* monoclinic Mg2Cd4SeSTe4 in Cm: revTPSS harmonic average of the effective mass of holes over crystal directions 0.256 m0
* trigonal In5AlP4As2 in P3m1, +2.4% equibiaxial strain in (0001), other strain components zero: mTASK calculated band gap 1.4 eV
* rhombohedral lithium magnesium mercury fluoride (Li2MgHgF6) in R3, ε_[0001] = +2%, uniaxial: r²SCAN avg. transverse strain ε_T -0.410 %
* orthorhombic HfZrCN in Pmma: WC calculated band gap 0.0 eV
* tetragonal K2TeBr4I2 in I4/m, (001) plane strained biaxially by +1.5%: HSE calculated band gap 2.3 eV
* tetragonal Sr-Hf-Ir-Al compound SrHfIr2Al in I-4m2: PBEsol+SOC V/N 20 Å³/atom
* monoclinic LaYTe2F2 in P2/m: HSE (remark: doubtful: the cell and its end members may not have kept one structure) mixing energy relative to LaTeF and YTeF in the R-3m structure 13.13 meV per atom
* Sn2GeSi in I212121: r²SCAN V/N 28 Å³/atom
* orthorhombic LiSiNO in Pmmn: GGA-PBEsol minimum optical phonon frequency ω_min at the Γ point (imaginary modes negative) 230.8 1/cm, orientationally averaged electronic relative permittivity ε_r,∞ 4.138, isotropically averaged refractive index n(λ → ∞) 2.034
* SrLa2Se4 in Fd-3m: r2SCAN+D3(BJ) electron effective mass 0.63 m0
* ReO3-type WO3, +3.6% equibiaxial strain in (111), other strain components zero: HSE calculated band gap 1.6 eV [experiment: WO3 (P21/c): band gap 2.6 eV (n-type)]
* tetragonal Mg-Pt-Ag compound Mg6PtAg in I4/mmm: r²SCAN enthalpy of formation -0.3 eV/atom